When a 2D sheet of 2H-niobium disulfide (4 layers thick) is calculated with rev-vdW-DF2, the work function Φ is 6.3 eV.
When the strontium(311) surface (No. 229) (5.1 Å thin film) is calculated with GGA-PBEsol, the work function Φ is 2.5 eV. Experiment gives Sr (Fm-3m) a work function of 2.74 eV (mean of literature values, surface cleanliness less certain).
We ran GGA-PBEsol on the (100) surface of RuPd2NiGe2 (P4/nmm) (3.6 Å film) and found that its work function Φ is 4.8 eV.
We ran GGA-PBE on a 2D sheet of vanadium disulfide (No. 164) (4 layers thick) and found that its work function Φ is 5.5 eV.
When the (110) surface of L10 NiZn (P4/mmm) (5.8 Å film) is calculated with GGA-PBE, the work function Φ is 4.5 eV.
When the ilmenite cobalt(II) titanate(0001) surface (4.6 Å thin film) is calculated with GGA-PBEsol, the work function Φ is 5.3 eV.
When the Li2BaGa2(100) surface (No. 139) (4.9 Å thin film) is calculated with GGA-PBEsol, the work function Φ is 2.5 eV.
When the magnesium(10-11) surface (No. 166) (11.0 Å thin film) is calculated with GGA-PBE, the work function Φ is 3.6 eV. In the lab, Mg (hcp, P63/mmc) shows a work function of 3.66 eV.
We ran GGA-PBEsol on the (100) surface of FeTeS (Pmn21) (5.4 Å film) (remark: doubtful) and found that its work function Φ is 4.8 eV.
We ran GGA-PBE on the TiGeSi(100) surface (No. 15) (4.2 Å thin film) and found that its work function Φ is 4.3 eV.
When the IrPd2NiGe2(001) surface (No. 115) (12.7 Å thin film) is calculated with optB88-vdW, the work function Φ is 4.8 eV.
We ran GGA-PBEsol on the Mg2Sc(10-10) surface (No. 194) (11.1 Å thin film) and found that its work function Φ is 3.6 eV.
We ran GGA-PBE on the orthorhombic manganese phosphide(100) surface (No. 62) (5.2 Å thin film) and found that its work function Φ is 4.8 eV.
We ran r²SCAN+rVV10 on the (010) surface of TiSi (Cmmm) (12.3 Å film) and found that its work function Φ is 3.6 eV.
When the (111) surface of fluorite-type CoSi2 (Fm-3m) (9.3 Å film) is calculated with DFT-LDA, the work function Φ is 5.4 eV. In experiments on CoSi2 (Fm-3m), the work function is 4.62 eV (polycrystal).
We ran r²SCAN+D3(BJ) on the (11-20) surface of BaCu2Ga (R-3m) (6.5 Å film) and found that its work function Φ is 3.0 eV.